Calculated properties

formula & case & theory & remark & mixing energy relative to isostructural Hf4Se4Te3S and Zr4Se4Te3S sheets [meV per atom] \\
\hline
Hf2Zr2Se4Te3S & 2D sheet & PET-OMAD-S (machine-learned potential) & doubtful: the cell and its end members may not have kept one structure & -0.588 \\
Hf3ZrSe4Te3S & 2D sheet & DFT-PBEsol & doubtful: the cell and its end members may not have kept one structure & -2.246 \\